{"formula": "Be4CuO5", "sg": "P4_2/mmc", "xc": "r2SCAN+U, with HSE06's ε∞", "highest vibration at Γ, with the longitudinal shift [cm⁻¹]": 1076, "width of negative permittivity between 770 and 1250 cm⁻¹ [cm⁻¹]": 212}
{"formula": "VCs3Se4 (001)", "sg": "Pnma", "xc": "DFT (r2SCAN)", "surface energy [J/m2]": 0.19}
{"formula": "TiFeGdPbO6", "sg": "Pc", "xc": "DFT (r2SCAN)", "bulk modulus [GPa]": 182}
{"formula": "In3Li2NaSe3S3", "sg": "P31m", "xc": "DFT (r2SCAN)", "density [g/cm³]": 4.66, "energy above competing phases [meV/atom]": 70, "cohesive energy [eV/atom]": 3.34}
{"formula": "Sc4AsSe3 (10-10)", "sg": "P6_3/mmc", "xc": "DFT (r2SCAN)", "work function [eV]": 3.59}
{"formula": "TaSn3Nd3PbO14", "sg": "C2/c", "xc": "DFT (r2SCAN)", "density [g/cm³]": 7.72, "energy above competing phases [meV/atom]": 15}
{"formula": "Sn2TlBr5 (301)", "sg": "I4/mcm", "xc": "r2SCAN+rVV10", "surface energy [J/m2]": 0.27}
{"formula": "HgAl2Si3As4", "sg": "C2", "xc": "G0W0 with spin-orbit coupling", "calculated band gap [eV]": 1.82}
{"formula": "V4Ta2O9", "sg": "P-3c1", "xc": "r2SCAN+U with independent particles and r2SCAN+U's gap, at long wavelengths", "long-wave birefringence by independent particles": 0.123, "long-wave refractive index by independent particles": 2.56}
{"formula": "Hf4Sc2C7", "sg": "I4/mmm", "xc": "DFT (r2SCAN)", "logarithmic mean energy of the phonons that couple [meV]": 39.6, "London penetration depth without defects in r2SCAN [nm]": 78, "coherence length without defects in r2SCAN [nm]": 1137, "product of λ and the phonons' mean square energy in r2SCAN [meV²]": 1076}
{"formula": "AlY3O6", "sg": "Cmc2_1", "xc": "DFT (r2SCAN)", "share of the positive part of the expansion at 300 K that modes with a negative Grüneisen parameter cancel, by r2SCAN [%]": 0.00, "mean linear thermal expansion at 300 K in the full quasi-harmonic approximation by r2SCAN [10⁻⁶/K]": 8.9}
{"formula": "Sn3SrO4", "sg": "P-62c", "xc": "hybrid DFT (HSE06)", "calculated least direct gap [eV]": 2.39, "density [g/cm³]": 5.78, "energy above competing phases [meV/atom]": 81}
{"formula": "Cu8GeTeS5", "sg": "Pmn2_1", "xc": "DFT (r2SCAN)", "formation energy [eV/atom]": -0.21}
{"formula": "CdZnS2", "sg": "Pna21", "xc": "HSE06+D3", "volume [Å³/atom]": 21.7}
{"formula": "In4RaSe7", "sg": "Pc", "xc": "hybrid DFT (HSE06)", "calculated least direct gap [eV]": 2.07}
{"formula": "PtVF8", "sg": "Pmna", "xc": "r2SCAN+U+rVV10", "magnetic moment [μB/atom]": 0.00}